First-principles data

1. NH₂ adsorbed on Ir(211) with a precoverage of 1.8 CH₂CHCH₂ nm⁻², surface cell area 1.09 nm²: rev-vdW-DF2 shortest interfacial N–Ir bond, adsorbate N to surface Ir 2.09 Å, N-H bond length of the adsorbed species 1.02 Å